IrHCl4 [C2/c] by r2SCAN+rVV10 => spin-orbit-corrected cohesive energy E_coh 3.06 eV atom⁻¹
Sn5Se7 [C2/m] by r2SCAN+rVV10 => incompressibility 36 GPa
Y6Ge2SiTe3 [C2/m] by r2SCAN+rVV10 => ε2^inter(3 eV) 8.9, ε2^inter(5 eV) 11
Ba3Ta6Si4O26 [P-62m] by GW (G0W0 from r2SCAN) => theoretical min. direct gap 5.20 eV, quasi-particle pole strength at the valence band top 0.76, QP weight at the CBM 0.81, theoretical Eg (with SOC) 5.17 eV, theoretical minimum direct band gap with spin-orbit coupling 5.17 eV
NiSO4 [P2_1/m] by r2SCAN+U+rVV10 => ΔE_hull 122 meV per atom, crystallographic density Dx 3.75 g cm⁻³; vs experiment: NiSO4 (orthorhombic, Cmcm): density = 4.01 g/cm³ (298 K)
ordered Sb2Te1.5Se1.5 [Cm] by r2SCAN+rVV10 => valence-band density-of-states effective mass 0.23 m0, effective density of states for holes at T = 300 K 2.9e+18 cm^-3, energy offset between the first and second valence bands 0.76 eV
maslovite (BiPtTe) by DFT-HSE06 => theoretical Eg (with SOC) 0.00 eV; vs experiment: BiPtTe (pyrite type): band gap = 0 eV (a metal, no gap)
TmPS [Pnma] by DFT-r2SCAN (remark: 4f levels left out) => ΔE_hull 0.0 meV per atom, crystallographic density Dx 6.74 g cm⁻³